With r2SCAN, we obtain for the (001) facet of rock-salt ScAs in Fm3̄m (film thickness 13.5 Å) a mean nearest-neighbour distance of 2.700 Å, a slab thickness d between the centres of the outermost atoms of 11.12 Å and a smallest interatomic separation of 2.644 Å.

Calculations on the (0001) facet of In₂Te₃ in R3̄c (film thickness 10.0 Å) with r2SCAN yield a mean nearest-neighbour distance of 2.955 Å, a slab thickness d between the centres of the outermost atoms of 6.907 Å and a smallest interatomic separation of 2.895 Å.

Calculations on the (001) surface of CoS2 in Pa-3 (5.4 Å film) with PBEsol yield a mean nearest-neighbour distance of 2.171 Å, a slab thickness d between the centres of the outermost atoms of 3.974 Å and a smallest interatomic separation of 2.158 Å.

Calculations on the (100) surface of Ni2MnGa in I4/mmm (3.7 Å film) with PBEsol yield a mean nearest-neighbour distance of 2.410 Å, a slab thickness d between the centres of the outermost atoms of 2.230 Å and a smallest interatomic separation of 2.407 Å.

Calculations on the (001) facet of Mg₃Pd₃Ga₂ in Cmcm (film thickness 6.5 Å) with r2SCAN yield a mean nearest-neighbour distance of 2.563 Å, a slab thickness d between the centres of the outermost atoms of 4.792 Å and a smallest interatomic separation of 2.497 Å.

With r2SCAN, we obtain for the (110) surface of Ag2HgGeSe2Te2 in Fmm2 (12.3 Å film) a mean nearest-neighbour distance of 2.518 Å and a smallest interatomic separation of 2.311 Å.

Calculations on the (112̄0) facet of CuHfNS in R3̄m (film thickness 9.0 Å) with r2SCAN yield a mean nearest-neighbour distance of 2.143 Å, a slab thickness d between the centres of the outermost atoms of 8.882 Å and a smallest interatomic separation of 2.036 Å.

Calculations on a (010) film of YPd₆Zn₅ (~12 Å thick ({110} of the parent tetragonal lattice), outermost Pd replaced by Li) with PBEsol yield a mean nearest-neighbour distance of 2.646 Å, a vertical distance between the top and bottom atoms of 11.35 Å and a nearest-neighbour distance from a substitution site to the rest of the slab of 2.745 Å.